crystal optics for second-harmonic generation (r2SCAN's bands, shifted to HSE06's gap) gives Pb2ZrTiO6 in R3 (wavelength: 1064) a walk-off angle along the optimal phase-matching direction at 1064 nm of 0.7 deg, an optical anisotropy Δn (1064 nm) of 0.086 and a shortest phase-matched second-harmonic wavelength of 525 nm.
crystal optics for second-harmonic generation (r2SCAN's bands, shifted to HSE06's gap) predicts that K2SiOTe2 in P21 (wavelength: 1064) has a walk-off angle along the optimal phase-matching direction at 1064 nm of 2.9 deg, an optical anisotropy Δn (1064 nm) of 0.254 and a shortest phase-matched second-harmonic wavelength of 387 nm.
crystal optics for second-harmonic generation (r2SCAN's bands, shifted to HSE06's gap) predicts that TlV3O8 in Pc (wavelength: 1064) has a walk-off angle along the optimal phase-matching direction at 1064 nm of 11.5 deg, an optical anisotropy Δn (1064 nm) of 0.332 and a shortest phase-matched second-harmonic wavelength of 448 nm.
crystal optics for second-harmonic generation (r2SCAN's bands, shifted to HSE06's gap) predicts that tetragonal HgV2TeO8 in P-4, #81 (wavelength: 1064) has a walk-off angle along the optimal phase-matching direction at 1064 nm of 3.7 deg, an optical anisotropy Δn (1064 nm) of 0.111 and a shortest phase-matched second-harmonic wavelength of 393 nm.